| compound | space group | system | method | remark | result |
|---|---|---|---|---|---|
| C$_{6}$H$_{6}$N$_{4}$O$_{2}$ | #2 | +2% biaxial strain in (100), no Poisson relaxation | r2SCAN+D3(BJ) | doubtful | hole effective mass m$_{h}$* harmonically averaged over directions 5.047 m_e |
| Pb$_{2}$Ti$_{3}$O$_{8}$ | #12 | - | r2SCAN meta-GGA | - | mean atomic volume 13.9 Å^3/atom |